First-principles data

At the r2SCAN+U level, BaNiO2 in Cmcm shows a magnetic moment of 0.0 μB/atom.

According to r2SCAN+rVV10, MoSn2O7 in P2_1/c has a magnetic moment of 0.0 μB/atom.

According to r2SCAN, ordered Ga0.6Al0.4N in P6_3mc has a magnetic moment of 0.0 μB/atom.

According to r2SCAN+U, HfO2 in P21/m has a magnetic moment of 0.0 μB/atom.

According to r2SCAN+U, Li2MoTcO6 in R3 has a magnetic moment of 0.0 μB/atom.

According to r2SCAN, Pd6NiAg3Se8 in P1 (remark: the magnetic order is undecided) has a magnetic moment of 0.1 μB/atom.

According to r2SCAN+rVV10, FeIn2Se3S in Pc (remark: the magnetic order is undecided) has a magnetic moment of 0.0 μB/atom.

At the r2SCAN+rVV10 level, HgCs2S2 in Cmmm shows a magnetic moment of 0.0 μB/atom.

According to r2SCAN, WTiSi in Fddd has a magnetic moment of 0.0 μB/atom.

According to r2SCAN+U, ZrFeO4 in P2/c has a magnetic moment of 0.0 μB/atom.

At the r2SCAN+rVV10 level, BaCl2 in P6_3/mmc shows a magnetic moment of 0.0 μB/atom.

According to r2SCAN, NiBa2Ge2P5 in C2/m has a magnetic moment of 0.0 μB/atom.

At the r2SCAN level, Li7O2 in P2_1/m shows a magnetic moment of 0.0 μB/atom.

According to r2SCAN+U, PdCuO2 in P2/m has a magnetic moment of 0.0 μB/atom.

At the r2SCAN+rVV10 level, YC3N5 in P2_1/c shows a magnetic moment of 0.0 μB/atom.

According to r2SCAN, MoSc2O5 in C2/c has a magnetic moment of 0.0 μB/atom.

According to r2SCAN, ThN in P-6m2 has a magnetic moment of 0.2 μB/atom.

According to r2SCAN, orthorhombic VCaO3 has a magnetic moment of 0.2 μB/atom.

At the r2SCAN level, TaCu3O4 in P-1 shows a magnetic moment of 0.0 μB/atom.

At the r2SCAN level, ordered Zr2.5Ti0.5N in Pmn2_1 shows a magnetic moment of 0.0 μB/atom.

At the r2SCAN+rVV10 level, Ir2Pd2S5 in R-3m shows a magnetic moment of 0.0 μB/atom.

At the r2SCAN level, HfPd2O5 in P-1 shows a magnetic moment of 0.0 μB/atom.

According to r2SCAN+rVV10, Mn3MoAs3 in C2/m (remark: the magnetic order is undecided) has a magnetic moment of 1.1 μB/atom.

At the r2SCAN level, Ga2Mg3O4 in Pm shows a magnetic moment of 0.0 μB/atom.

According to r2SCAN, Zr3SiO8 in I-42m has a magnetic moment of 0.0 μB/atom.

At the r2SCAN+U level, NiNa2O2 in I4/mmm shows a magnetic moment of 0.0 μB/atom.

At the r2SCAN level, VAlScFeN4 in Pc shows a magnetic moment of 0.0 μB/atom.

According to r2SCAN, ordered In0.5GaAl0.5O3 in C2/c has a magnetic moment of 0.0 μB/atom.

At the r2SCAN level, InNiC in Pm shows a magnetic moment of 0.0 μB/atom.

At the r2SCAN+rVV10 level, Sn3O2(TeO3) in Cmc21 shows a magnetic moment of 0.0 μB/atom.

At the r2SCAN+rVV10 level, K2VO2S in Cmcm (remark: the magnetic order is undecided) shows a magnetic moment of 0.2 μB/atom.

According to HSE06, AuCuAgNaS2 in I-4m2 has a magnetic moment of 0.0 μB/atom.